## Ga4Co3 (R-3m)
PET-OMat-S (machine-learned potential) results
remark: without LO-TO splitting
ω_max(Γ): 254 cm^-1

## InAg2Zr (Fm-3m)
DFT-PBEsol results
remark: without LO-TO splitting
ω_max(Γ): 160 cm^-1

## SnGaIr2Ba (P4/nmm)
DFT-PBEsol results
remark: without LO-TO splitting
ω_max(Γ): 202 cm^-1

## SrRh2Sn2 (P4/nmm)
DFT-PBEsol results
remark: without LO-TO splitting
ω_max(Γ): 213 cm^-1

## ZnCuBa2 (R3m)
DFT-PBEsol results
remark: without LO-TO splitting
ω_max(Γ): 150 cm^-1

## Ni2Pd4Ge2Si (Amm2)
PET-OMat-S (machine-learned potential) results
remark: without LO-TO splitting
ω_max(Γ): 357 cm^-1

## Al3PdRh2Hf3 (P-62m)
PET-OMat-S (machine-learned potential) results
remark: without LO-TO splitting
ω_max(Γ): 316 cm^-1

## Co3Ni (Pmmn)
DFT-PBEsol results
remark: without LO-TO splitting
ω_max(Γ): 309 cm^-1

## Zn4Cu5Ag (P4/mmm)
SevenNet-0 (machine-learned potential) results
remark: without LO-TO splitting
ω_max(Γ): 181 cm^-1

## Al2BPAs2 (P3m1)
PET-OMat-S (machine-learned potential) results
remark: without LO-TO splitting
ω_max(Γ): 636 cm^-1

## Al5FeMn4 (P4/mmm)
DFT-PBEsol results
remark: without LO-TO splitting
ω_max(Γ): 359 cm^-1

## IrPTe (Pmn2_1)
SOGGA results
remark: without LO-TO splitting
ω_max(Γ): 423 cm^-1

## AgPdPt2Mg4 (R-3m)
DFT-PBEsol results
remark: without LO-TO splitting
ω_max(Γ): 298 cm^-1

## NiRh4Si2 (R-3m)
PET-OMat-S (machine-learned potential) results
remark: without LO-TO splitting
ω_max(Γ): 316 cm^-1

## ordered Sn0.2Ge0.8S0.8Te0.2 (R3m)
PET-OMAD-S (machine-learned potential) results
remark: without LO-TO splitting
ω_max(Γ): 254 cm^-1

## BaPdAlSi2 (I-4m2)
PET-OMAD-S (machine-learned potential) results
remark: without LO-TO splitting
ω_max(Γ): 338 cm^-1